Simulation summary

| Formula | System | Method | Remark | Result |
|---|---|---|---|---|
| gas-phase reaction ReEt(CO)5 → Re(CO)5 + Et | - | r²SCAN-D4//PBE0-D3(BJ) | - | bond dissociation energy at 298 K (as an enthalpy) 186.9 kJ mol⁻¹ |
| Si0.5Ge0.5(100)-(2×1), with one H on each dimer atom | F atom (in C4F6; bonded to C; F-C 1.34 Å; one of 3 alike) of reacted hexafluorobutadiene (inserted into a surface Ge-Si bond), coverage 0.82 per nm² | PBEsol ΔSCF on r²SCAN+rVV10 geometries | its lab check passed, but had no case like this; one random arrangement of the alloy; other products may be lower | binding energy Eb of the fluorine 1s level with respect to the vacuum level of the surface without adsorbates (calibrated to one measured line) 692.00 eV |
| In-Zn-O in the amorphous phase (In:Zn at. ratio 1:2) | O atom (bonded to 2 In and 2 Zn at 1.94 to 2.24 Å), defect-free, quenched sample 1 | r2SCAN | such values missed their lab check; a learned potential made the glass | NQCC C_Q for ¹⁷O 1.32 MHz; quadrupolar asymmetry parameter ηQ 0.60 |
| amorphous In2O3 | O atom (bonded to 3 In at 2.02 to 2.16 Å), defect-free, quenched sample 1 | r2SCAN | such values missed their lab check; a learned potential made the glass | NQCC C_Q for ¹⁷O 4.58 MHz; quadrupolar asymmetry parameter ηQ 0.18 |
| volume self-diffusion in ruthenium | - | r²SCAN+rVV10 | the same calculation in r2SCAN missed its lab check | Ru monovacancy formation energy 3.07 eV; ruthenium self-interstitial formation energy 8.99 eV |
| Ge | H in an interstitial position next to a substitutional As impurity, at the measured lattice, charge 0 | r2SCAN | such values missed their lab check; one k-point can split like atoms by about 0.3 eV | Ge 2p initial-state CLS (binding-energy scale, perfect-crystal reference) of one atom at a distance of 6.2 Å from the defect centre -0.12 eV |
| H–N bond cleavage in adsorbed NH, leaving H* and N*, on IrAl(110) with mixed Al/Ir termination | - | RPBE//rev-vdW-DF2 | not checked against measurements | reaction energy relative to isolated adsorbed species, without coadsorbate interactions 0.49 eV |
| bare, unpassivated amorphous InGaZnO4 | C atom (bonded to 2 C and 2 Co) of intact adsorbed dicobalt hexacarbonyl tert-butylacetylene, coverage 0.86 per nm² | PBEsol ΔSCF on r²SCAN+rVV10 geometries | its lab check passed, but had no case like this; one small patch, and a learned potential made the glass | binding energy Eb of the carbon 1s level with respect to the vacuum level of the surface without adsorbates (calibrated to one measured line) 290.37 eV |
| otherwise pristine Si(001)-2×1 surface except for one P atom located just underneath the site | reaction SiH2Cl* → SiH2* + Cl* (decomposition of an adsorbed fragment; the group's Cl moves to a surface Si atom that is three or more bonds from its site, and its Si atom bonds to a surface Si atom that is two bonds from its site) at the two atoms of one dimer (Si-SiH2Cl and Si-Cl), 2.36 nm² cell | RPBE//r²SCAN+rVV10 | r2SCAN+rVV10 missed its lab check on barriers; a state with two lone dangling bonds may have a lower, spin-polarized form; its electronic state is in doubt | energy barrier of the reverse step 1.19 eV |
| regular gallium-oxygen bond near the interface of amorphous Al2O3 on amorphous In3GaZn2O8 | 0.4 Å into the amorphous Al2O3 from interface 1, total charge 0, reaction: Ga-O + HF → Ga-F + H-O | r2SCAN | one path at one site in one model; not checked against measurements | forward barrier height 0.23 eV |
| clean TiN(100) surface | reaction Ru(dmbd)(CO)3 → Ru(dmbd)(CO)2* + CO* (Ru(dmbd)(CO)3 = tricarbonyl(2,3-dimethylbutadiene)ruthenium), 1.16 nm² cell, gas at 10 Pa | transition-state theory on rev-vdW-DF2//r²SCAN+rVV10 | this method missed its lab check on sticking probabilities; the product can fall back, so it assumes a further step that takes 1 s; with estimated vibrations | log10 of the net rate per site in s⁻¹ at 150 °C, ignoring competing reactions -5.3; log10 of the net rate per site in s⁻¹ at 250 °C, ignoring competing reactions -7.4; log10 of the net rate per site in s⁻¹ at 350 °C, ignoring competing reactions -8.8; log10 of the net rate per site in s⁻¹ at 450 °C, ignoring competing reactions -9.8 |
| wurtzite GaN with Y on 41.7% of the cation sites | stress-free, one quasi-random Ga28Y20N48 cell | HSE06 | the same calculation in r2SCAN+rVV10 missed its lab check | in-plane optical dielectric constant (perpendicular to c) 5.64; ε∞,∥ 5.67 |
| gaseous Sb(NH2)2 | name: diamidoantimony | binary-encounter-Bethe (BEB) theory on Hartree-Fock orbitals with an ωB97M-V threshold | not checked against measurements | total electron ionization cross section at 50 eV 9.56 Å²; total electron ionization cross section at 70 eV 9.82 Å²; total electron ionization cross section at 100 eV 9.33 Å²; total electron ionization cross section at 200 eV 7.19 Å²; total electron ionization cross section at 500 eV 4.12 Å²; total electron ionization cross section at 1000 eV 2.48 Å² |
| elementary step BHCl2* + * → BCl2* + H* on Co(0001) | - | r²SCAN+rVV10//rev-vdW-DF2 | not checked against measurements | reaction energy relative to isolated adsorbed species, without coadsorbate interactions 0.24 eV |
| bare Ru(0001) vs. a-Al2O3 (7.2 OH/nm²) | initial uptake of trimethylaluminium after the inhibitor bis(dimethylamino)dimethylsilane (100 Pa; a layer with a one-molecule gap in each cell wherever it stays), precursor at 10 Pa | transition-state theory on r²SCAN+rVV10 (no better than guessing on published processes) | this method missed its lab check on sticking probabilities; first steps on ideal surfaces, not a film's selectivity; one patch of a glass that a learned potential made; the slab has a lower form; this approach missed its lab check on selectivity; uptake on Ru(0001) may be too high | log10 of the ratio of the uptake rate on Ru(0001) to that on Al2O3 at 150 °C 0.0 |
| amorphous 5:1:3 indium-gallium-zinc oxide | In atom (with a share of the trapped electrons; neighbours O at 2.15, 2.15, 2.22 and 2.28 Å; nearest metal Ga at 2.67 Å; 2.69 Å from the defect) at interstitial H (charge -1; as a hydroxyl; nearest metals Ga at 2.4 Å, In at 2.4 Å, In at 2.7 Å, Ga at 2.9 Å and In at 2.9 Å) | HSE06 ΔSCF on r²SCAN geometries | not checked against measurements; a learned potential made the glass; the structure isn't a minimum in HSE06; metals trap two of the electrons, and in HSE06 such forms are almost never as stable as charge +1; includes a lasting rearrangement of the glass; without the cell's charged background, about 0.2 eV higher per unit of positive charge | core-electron binding energy shift ΔCEBE of In 3d from the In mean in the defect-free film 0.03 eV |